First-principles data

| compound | symmetry | case | functional | remark | result |
|---|---|---|---|---|---|
| BaCuBiS3 | P21/m, no. 11 | - | DFT-r2SCAN | doubtful | orientationally averaged effective hole mass (harmonic average) 1.629 m_e |
| PbHg3SSe3 | P3m1, no. 156 | -3% biaxial strain in the (0001) plane | PBE0 | doubtful | computed band-gap energy 1.28 eV |
| Ta3WFe2 | P4/mmm, no. 123 | - | MACE-MPA-0 (machine-learned potential) | - | V/N 15.4 Å³/atom |
| CuGeSiP3 | Cm, no. 8 | -2.25% biaxial strain in the (100) plane | DFT-PBEsol | - | V/N 17.9 Å³/atom |
| CuCr2SnO6 | R3 | - | DFT-r2SCAN | - | mean density of states in a window of roughly ±0.2 eV centred on E_F 0.534 states/eV per atom; near-E_F spin polarization 100 %; max. atomic spin moment m_s 2.878 Bohr magnetons |
| Cs2Fe3ZrF12 | C2/m, no. 12 | - | DFT-r2SCAN | - | max. atomic spin moment m_s 3.700 Bohr magnetons |
| Pb4SnSeTe4 | I4/mmm | - | DFT-PBEsol | - | isotropic shear modulus μ (Hill approximation) 27.67 GPa; Young's modulus (Voigt–Reuss–Hill average) 69.20 GPa; elastic stiffness c11 81.73 GPa; elastic stiffness c12 51.17 GPa; elastic stiffness c13 5.49 GPa |
| BaFeCoP2 | F222, no. 22 | - | DFT-PBEsol | - | ΔE_f -0.95 eV atom⁻¹ |